Computed values

crystal; symmetry; case; functional; result
potassium silver aluminum oxide (KAg7Al8O16); #187; -; HSE06; calculated band gap 2.79 eV
hafnium boride (Hf2B3); #63; -; r2SCAN+rVV10; net moment 0.00 μB per atom
M'-YTaO4; P2/c; Ti on Ta's site; r2SCAN, against HSE06's band edges; "defect's donor level, below the conduction-band bottom 4.50 eV; defect's acceptor level, above the valence-band top 1.18 eV; defect's deepest level, from the nearer band edge 1.18 eV"
strontium yttrium copper telluride (SrYCuTe3); #63; -; r2SCAN+rVV10; bulk modulus 43 GPa
Sr6YGa(BO3)6; #148; -; r2SCANh; net moment 0.00 μB per atom
TaNb2W2; Cmcm; -; PBEsol; energy of formation -0.05 eV per atom
TiNb2C2; C2/c; -; PBEsol; bulk modulus 216 GPa
double perovskite Ca2ZnWO6; -; ion: Cu, by: interstitial, directions: 1; a search for hops corrected in HSE06 (with a learned potential, which alone relaxed some or all structures); migration barrier for interstitial Cu along the easiest path, by HSE06 0.734 eV
half-Heusler TiNiSn; F-43m; -; HSE06; energy of formation -0.58 eV per atom
NaC3ON3; Pbca; -; r2SCAN+rVV10; "shear modulus 5 GPa; Young's modulus 13 GPa"
magnesium titanium nitride (MgTiN2); #122; -; r²SCAN; net moment 0.00 μB per atom
indium selenide (InSe); #58; -; r²SCAN; "shear modulus 18 GPa; Young's modulus 43 GPa"
calcium nickel boride (CaNi4B4); #86; -; r²SCAN; "density 5.65 g/cm³; energy above competing phases 51 meV/atom; cohesive energy 5.40 eV/atom; states at Fermi level 0.44 per eV per atom"
thulium cadmium nitride (Tm3CdN); #221; (100) facet; r²SCAN; surface energy 1.25 J/m²
Ag2CdSiSe3S; #8; -; r²SCAN; electronic permittivity by r2SCAN 6.84
Na3Ag3W2O6F6; #148; -; r2SCAN+rVV10; energy of formation -2.23 eV per atom